First-principles data

Calculations on hexagonal Ti2TaAlC2 in P6_3/mmc, no. 194 with DFT-r2SCAN yield a states at Fermi level with spin-orbit coupling of 0.37 per eV per atom and a cohesive energy with spin-orbit coupling of 6.78 eV/atom. Calculations on orthorhombic Ba2Au5Bi3 in Ibam, no. 72 with r²SCAN+rVV10 yield a states at Fermi level with spin-orbit coupling of 0.32 per eV per atom. Calculations on VNiIr6 in Fmmm with DFT-r2SCAN yield a states at Fermi level with spin-orbit coupling of 0.93 per eV per atom and a cohesive energy with spin-orbit coupling of 6.14 eV/atom. With r²SCAN+rVV10, we obtain for tetragonal Cu2SiTe4 in P-42m, no. 111 a states at Fermi level with spin-orbit coupling of 0.57 per eV per atom.